Computed values

Crystal; Symmetry; Method; Result
HoTbRb2O4; P2/m; DFT (r2SCAN); ΔE(VB1–VB2) 0.00 eV
Sc3MnK3Se8; R-3m; r2SCAN+rVV10; "DOS effective mass md* of the conduction band 0.93 m0; Nc at room temperature 2.3e+19 cm⁻³; energy distance to the next-lowest conduction band with the same spin orientation 0.34 eV; effective mass (holes) 0.61 m0; density of states effective mass of holes 1.5 m0; effective density of states in the valence band at room temperature 4.4e+19 cm⁻³"